potassium tin oxide (K4SnO4) (P-1); DFT-HSE06; calculated band gap: 4.0 eV
cesium scandium sulfide (CsScS2) (R-3m); DFT-HSE06; calculated band gap: 2.6 eV
N-wollastonite (YSiO2N) (C2/c); DFT-HSE06; calculated band gap: 5.7 eV
Ni4SiP (P-6); DFT-r2SCAN; calculated band gap: 0.0 eV